* La-Cu-Zn compound LaCu4Zn2 (#139): LDA ΔE_f -0.19 eV per atom